DFT results

[vdW-DF2] Co2AlSi (cobalt aluminum silicide) [No. 225]: Debye temperature from elastic constants = 530.5 K
[DFT-PBEsol] ordered Zr0.5Ti0.5Si [No. 26]: Debye temperature from elastic constants = 577.2 K
[PET-OMat-S (machine-learned potential)] FeGa2Se4 [I-42m]: Debye temperature from elastic constants = 232.4 K
[vdW-DF3-opt1] LaIrH6 (lanthanum iridium hydride) [No. 166]: Debye temperature from elastic constants = 395.6 K
[DFT-HSE06] Rh-Cd-In compound Rh2CdIn [No. 123]: Debye temperature from elastic constants = 335.4 K
[DFT-PBEsol] Sr2MgCrO6 [I4/m] (remark: doubtful): Debye temperature from elastic constants = 519.9 K
[MACE-MPA-0 (machine-learned potential)] ordered Ga0.8Al0.2Sb [No. 44]: Debye temperature from elastic constants = 239.6 K
[DFT-r2SCAN] ordered Hf0.5Ti0.5RuO4 [No. 65]: Debye temperature from elastic constants = 544.3 K
[BEEF-vdW] Mg-Hf-Ag-Zn compound MgHfAgZn [No. 216]: Debye temperature from elastic constants = 266.2 K
[PET-OMAD-S (machine-learned potential)] ordered In1.5Al0.5NSb [No. 8]: Debye temperature from elastic constants = 236.7 K
[DFT-PBEsol] RbAuF6 (rubidium gold fluoride) [No. 166]: Debye temperature from elastic constants = 141.0 K
[MACE-MPA-0 (machine-learned potential)] CsNaMgO2 (cesium sodium magnesium oxide) [No. 15]: Debye temperature from elastic constants = 291.7 K
[DFT-PBEsol] MgBeGe2As4 [No. 82]: Debye temperature from elastic constants = 327.7 K
[DFT-PBEsol] HfZrCN [No. 31]: Debye temperature from elastic constants = 547.9 K
[DFT-PBEsol] LiLaS2 [R-3m]: Debye temperature from elastic constants = 285.4 K
[DFT-PBEsol] NaIrSSe [R3m]: Debye temperature from elastic constants = 237.7 K
[DFT-PBEsol] TiAgB (titanium silver boride) [No. 63]: Debye temperature from elastic constants = 553.9 K
[DFT-PBEsol] Mn-Fe-Al compound Mn2FeAl [No. 216] (remark: doubtful): Debye temperature from elastic constants = 501.7 K
[DFT-HSE06] CuPtAl2 [Cmmm]: Debye temperature from elastic constants = 334.4 K
[DFT-PBEsol] ordered Ga0.75In0.25As0.5Sb0.5 [No. 25]: Debye temperature from elastic constants = 253.2 K
[DFT-PBEsol] YSc2GaN4 (yttrium scandium gallium nitride) [No. 160]: Debye temperature from elastic constants = 633.4 K
[DFT-HSE06] Ir-Cu-Zn-Al compound IrCuZnAl [No. 119]: Debye temperature from elastic constants = 273.8 K
[DFT-PBEsol] ordered PbZnS0.5TeSe0.5 [No. 6]: Debye temperature from elastic constants = 151.9 K
[DFT-PBEsol] V-Ru-Co compound VRuCo2 [No. 123]: Debye temperature from elastic constants = 583.0 K